When the reaction F* + H* → HF(g) (recombinative desorption) at facing atoms of two dimer rows (Si-F and Si-H) on Si(001) 2×1 surface without co-adsorbates (periodic surface cell, 2.36 nm²) is calculated with r2SCAN+rVV10 (remark: this method missed its lab check on barriers; a state with two lone dangling bonds may have a lower, spin-polarized form), the activation energy Ea is 3.07 eV and the activation energy of the reverse reaction starting from the adsorbed products is 0.49 eV.